Computed values

| crystal | system | functional | remark | change in transition-state energy from the clean surface, with both energies relative to the gas [eV] |
|---|---|---|---|---|
| the reaction MoOCl4* → MoOCl3* + Cl* on Mo(321) precovered with 7.2 Cl per nm² | 1.11 nm² cell | optB88-vdW//rev-vdW-DF2 | the same calculation in rev-vdW-DF2 missed its lab check on clean surfaces' barriers; the saddle has no imaginary mode on a rigid slab; the layer rearranges into a higher form than its reference, and a lower one may exist | 4.27 |
| Ni(PF3)4* → Ni(PF3)3* + PF3* on the (111) face of NiSi, Ni/Si-terminated, with 3.9 I nm⁻² preadsorbed | 1.54 nm² cell | r²SCAN+rVV10//rev-vdW-DF2 | the same calculation in rev-vdW-DF2 missed its lab check on clean surfaces' barriers; the clean surface was searched harder than the layer | 0.39 |
| the reaction H2O2* → OOH* + H* on Rh(111) precovered with 9.9 CO per nm² | 1.01 nm² cell | optB88-vdW//rev-vdW-DF2 | the same calculation in rev-vdW-DF2 missed its lab check on clean surfaces' barriers; the clean surface's value is doubtful | 0.47 |
| dissociation of adsorbed SiH2Cl2 into SiH2Cl* and Cl* on the Co/Si-terminated (100) surface of CoSi at a Cp precoverage of 1.9 nm⁻² | 1.56 nm² cell | rev-vdW-DF2 | this method missed its lab check on clean surfaces' barriers; the barrier may be too high, as the path starts above the reactants' lowest state; the clean surface's value is doubtful; the clean surface's cell may differ in width | -0.14 |
| reaction Ti(CH3CH(CH3)O)4* → Ti(CH3CH(CH3)O)3* + CH3CH(CH3)O* on Si-terminated C54-TiSi2(111) precovered with 3.3 N(CH3)2 per nm² | 1.82 nm² cell | r²SCAN+rVV10//rev-vdW-DF2 | the same calculation in rev-vdW-DF2 missed its lab check on clean surfaces' barriers; only an estimate, as no saddle converged; it binds differently on the clean surface | 1.70 |
| cleavage of SiH3Cl* into SiH2Cl* + H* on a CoSi2(111) slab terminated by Si and pre-covered by 1.8 PF3 per nm² | 1.12 nm² cell | rev-vdW-DF2 | this method missed its lab check on clean surfaces' barriers; the saddle is mainly another motion than the bond's breaking; DFT didn't follow the whole path; the clean surface's value is doubtful | 0.19 |
| conversion of adsorbed CH3CH2OH to adsorbed CH3CH2O plus adsorbed hydrogen on Ru(0001) covered beforehand by 1.3 COD per nm² | 1.59 nm² cell, cod: 1,5-cyclooctadiene | rev-vdW-DF2 | this method missed its lab check on clean surfaces' barriers; it binds differently on the clean surface; the clean surface's cell may differ in width | -0.01 |
| reaction Ti(CH3)Cl3* → TiCl3* + CH3* on Al-terminated γ-TiAl(110) precovered with 3.7 CH3CH(CH2)CH3 per nm² | 1.37 nm² cell | RPBE//rev-vdW-DF2 | the saddle has no imaginary mode on a rigid slab; the layer rearranges into a higher form than its reference, and a lower one may exist; may include a further rebuilding of the surface | 3.12 |
| the reaction Al(CH3)3* → Al(CH3)2* + CH3* on Al-terminated θ-CuAl2(001) precovered with 6.8 I per nm² | 1.46 nm² cell | rev-vdW-DF2 | this method missed its lab check on clean surfaces' barriers; the surface itself rearranges; the layer rearranges into a higher form than its reference, and a lower one may exist; only an estimate, as no saddle converged; it binds differently on the clean surface | 1.08 |
| reaction NiCp(NO)* → Ni(cyclo[CCHCHCHCH])(NO)* + H* on Al/Ni-terminated NiAl(110) precovered with 3.0 (Cp) per nm² | 1.64 nm² cell | rev-vdW-DF2 | this method missed its lab check on clean surfaces' barriers; the clean surface's cell may differ in width | 0.82 |
| the reaction AlCl3* → AlCl2* + Cl* on Al/Co-terminated CoAl(110) precovered with 3.3 CH2CHCH2 per nm² | 0.91 nm² cell | rev-vdW-DF2 | this method missed its lab check on clean surfaces' barriers; the barrier may be too high, as the path starts above the reactants' lowest state; the saddle has no imaginary mode on a rigid slab; the layer rearranges into a higher form than its reference, and a lower one may exist; the clean surface's value is doubtful | -0.05 |
| cleavage of Ta(CH3)3Cl2* into Ta(CH3)3Cl* + Cl* on an Al3Ta(110) slab terminated by Al and pre-covered by 5.0 C2H5 per nm² | 1.4 nm² cell | RPBE//rev-vdW-DF2 | the barrier may be too high, as the path starts above the reactants' lowest state; the layer rearranges into a higher form than its reference, and a lower one may exist; it binds differently on the clean surface | 1.21 |
| H transfer to the surface (SiH2I2* → SiHI2* + H*) on the Si-terminated Mo3Si(110) slab with a preadsorbed I layer of 5.9 atoms nm⁻² | 1.35 nm² cell | rev-vdW-DF2 | this method missed its lab check on clean surfaces' barriers; the layer rearranges into a higher form than its reference, and a lower one may exist; it binds differently on the clean surface | 2.33 |
| reaction Mo((CH3)3CN)2(N(CH3)2)2* → Mo((CH3)3CN)2(N(CH3)2)* + N(CH3)2* on Si-terminated tetragonal MoSi2(112) precovered with 4.8 Cl per nm² | 1.65 nm² cell | optB88-vdW//rev-vdW-DF2 | the same calculation in rev-vdW-DF2 missed its lab check on clean surfaces' barriers; the surface itself rearranges; the layer rearranges into a higher form than its reference, and a lower one may exist; the clean surface was searched harder than the layer; it binds differently on the clean surface | 2.22 |
| dissociation of adsorbed Si3H8 into SiH3SiHSiH3* and H* on Ni-terminated δ-Ni2Si(100) (lattice parameters b < a < c) bearing 13.4 Si atoms per nm² | 1.05 nm² cell | r²SCAN+rVV10//rev-vdW-DF2 | the same calculation in rev-vdW-DF2 missed its lab check on clean surfaces' barriers; it binds differently on the clean surface | 3.14 |
| SiH2Cl2* → SiHCl2* + H* on Ru/Si-terminated CsCl-type RuSi(110) with 14.4 Si/nm² preadsorbed | 0.97 nm² cell | optB88-vdW//rev-vdW-DF2 | the same calculation in rev-vdW-DF2 missed its lab check on clean surfaces' barriers; it binds differently on the clean surface | 1.53 |